Calculated properties

With ωB97M-V//PBE0-D3(BJ), we obtain for the gas-phase reaction Hf(MeCp)(OiPr)3 → Hf(MeCp)(OH)(OiPr)2 + propene (remark: not checked against measurements) a reaction enthalpy change, ΔH_rxn (298 K) of 70.8 kJ/mol, a Gibbs free energy of reaction at 298 K and 1 bar of 13 kJ/mol, a Gibbs free energy of reaction at 500 K and 1 bar of -29 kJ/mol and a Gibbs free energy of reaction at 700 K and 1 bar of -72 kJ/mol.

With PBE0-D3(BJ), we obtain for the gas-phase reaction SbH2(NEtMe) → SbH + HNEtMe (remark: not checked against measurements) a reaction enthalpy change, ΔH_rxn (298 K) of 71.0 kJ/mol and a ΔS of reaction at T = 298 K and p = 1 bar of 147 J/(mol K).

Calculations on the gas-phase reaction HF + Si(CH3)(OSiH3)3 → CH4 + SiF(OSiH3)3 (second reactant: a molecular model of a methyl; surface modeled: a low-k organosilicate) with PBE0-D3(BJ)//ωB97X-D3(BJ) (remark: not checked against measurements) yield an enthalpy change from reactants to products at 298 K of -136.7 kJ/mol.

With PBE0-D3(BJ), we obtain for the gas-phase reaction Al(CH3CH(CH2)CH3)Cl2 → Al(CH3CHCH2)Cl2 + CH3 (remark: not checked against measurements) a molar enthalpy of reaction at 298 K of 316.2 kJ/mol and a molar reaction entropy at 298 K, 1 bar of 167 J/(mol K).

Calculations on the gas-phase reaction Hacac → CH3C(O)CHCCH2 + H2O (Hacac: acetylacetone (enol)) with PBE0-D3(BJ) (remark: not checked against measurements) yield a molar enthalpy of reaction at 298 K of 187.4 kJ/mol and a molar reaction entropy at 298 K, 1 bar of 159 J/(mol K).

Calculations on the gas-phase protolysis NiCp2 + HI → NiCpI + CpH with ωB97M-V//ωB97X-D3(BJ) (remark: this method missed its lab check on transition metals' reaction enthalpies) yield an enthalpy change from reactants to products at 298 K of -10.8 kJ/mol, a reaction Gibbs energy ΔrG at 100 °C and 1 bar of -24.2 kJ/mol, a reaction Gibbs energy ΔrG at 200 °C and 1 bar of -27.3 kJ/mol, a reaction Gibbs energy ΔrG at 300 °C and 1 bar of -30.2 kJ/mol and a reaction Gibbs energy ΔrG at 400 °C and 1 bar of -32.8 kJ/mol.

Calculations on the gas-phase reaction CF3CHO → CF2CO + HF with CCSD(T)//PBE0-D3(BJ) (remark: not checked against measurements) yield a molar enthalpy of reaction at 298 K of 194.3 kJ/mol.

With rev-vdW-DF2//PBE0-D3(BJ), we obtain for the gas-phase reaction Zn(iPr-amd)(C2H5) → Zn(CH3CH(CH3)NC(CH3)NH)(C2H5) + CH3CHCH2 (iPr-amd: N,N'-diisopropylacetamidinate) (remark: not checked against measurements) a molar enthalpy of reaction at 298 K of 74.8 kJ/mol.

With optB88-vdW//PBE0-D3(BJ), we obtain for the gas-phase reaction AlH2(CH3) → AlH + CH4 (remark: not checked against measurements) a molar enthalpy of reaction at 298 K of 105.4 kJ/mol.

Calculations on the gas-phase reaction Al(CH3CH(CH2)CH3)2Br → Al(CH3CH(CH2)CH3)Br + CH3CH(CH2)CH3 with rev-vdW-DF2//PBE0-D3(BJ) (remark: not checked against measurements) yield a molar enthalpy of reaction at 298 K of 302.8 kJ/mol.

Calculations on the gas-phase reaction Al(N(CH3)2)2(CH3O) → AlH(N(CH3)2)(CH3O) + CH3NCH2 with PBE0-D3(BJ) (remark: not checked against measurements) yield a molar enthalpy of reaction at 298 K of 171.0 kJ/mol and a molar reaction entropy at 298 K, 1 bar of 168 J/(mol K).

With r²SCAN-D4//PBE0-D3(BJ), we obtain for the gas-phase reaction SeHEt → SeH2 + C2H4 (remark: not checked against measurements) a reaction enthalpy change, ΔH_rxn (298 K) of 92.7 kJ/mol.

With PW6B95-D3(BJ)//ωB97X-D3(BJ), we obtain for the gas-phase abstraction Cu(iPr-amd) + CH3 → Cu(CH3CH(CH3)NC(CH2)NCH(CH3)CH3) + CH4 (iPr-amd: N,N'-diisopropylacetamidinate) (remark: the same calculation in ωB97M-V missed its lab check on transition metals' reaction enthalpies) an enthalpy change from reactants to products at 298 K of -41.5 kJ/mol.

Calculations on the gas-phase reaction Al(CH3CH(CH2)CH3)2(Me-amd) → Al(CH3CH(CH2)CH3)2 + Me-amd (Me-amd: N,N'-dimethylacetamidinate) with rev-vdW-DF2//PBE0-D3(BJ) (remark: not checked against measurements) yield a molar enthalpy of reaction at 298 K of 469.3 kJ/mol.

Calculations on the gas-phase reaction Al(hfac)(CH3)2 → Al(CF2C(O)CHC(CF3)O)(CH3) + CH3F (hfac: hexafluoroacetylacetonate) with optB88-vdW//PBE0-D3(BJ) (remark: not checked against measurements) yield a molar enthalpy of reaction at 298 K of 128.7 kJ/mol.

Calculations on the O-atom transfer MoI4(g) + N2O(g) → MoOI4(g) + N2(g) with PW6B95-D3(BJ)//ωB97X-D3(BJ) (remark: the same calculation in ωB97M-V missed its lab check on transition metals' reaction enthalpies) yield an enthalpy change from reactants to products at 298 K of -229.6 kJ/mol.